## Sr4Au4AsPBi2 in Imm2
PET-OMat-S (machine-learned potential) results
atomic volume: 27.8 A^3/atom